According to DFT-r2SCAN, rhombohedral Al2CTe (No. 160) has a calculated band gap of 0.44 eV.

According to DFT-PBE, hexagonal NbZrN2 (No. 187) (uniaxial [11-20] strain of +2.4%) has a calculated band gap of 0.00 eV.

According to WC+SOC, orthorhombic AgW (No. 65) has a calculated band gap of 0.00 eV.

At the DFT (LDA) level, monoclinic Mo2W2Se3Te5 (No. 6) ((001) plane strained biaxially by +0.75%) shows a calculated band gap of 0.00 eV.